revTPSS predicts that rhombohedral Nb1 Si2 Ta1 [R3̄m, No. 166] (remark: doubtful: it includes the strain energy of another functional's geometry) has a formation energy of -0.16 eV/atom. PBE+D3(BJ) gives hexagonal Mo1 Se8 W2 Zr1 [P6̄m2, No. 187] a formation energy of -0.69 eV/atom. PBE+U predicts that monoclinic B4 Gd2 Ni5 [C2/m, No. 12] has a formation energy of -0.48 eV/atom. DFT (PBEsol) predicts that tetragonal Ba2 Nb1 O6 Y1 [P4/mmm, No. 123] (remark: doubtful: it includes the strain energy of another functional's geometry) has a formation energy of -3.05 eV/atom.